We ran r2SCAN+rVV10 on the reaction WF5* → WF4* + F* (further dissociation; following WF6 → WF5* + F*; the grafted W is bonded to three Ru of the surface) on Ru(0001) surface, no adsorbates or surface termination groups (cell cross-section 1.01 nm² parallel to the surface) and found that its transition-state Bader charge of the reacting Ru atom is -0.26 e, its transition-state Bader charge of the reacting W atom is 2.41 e and its transition-state Bader charge of the reacting F atom is -0.66 e.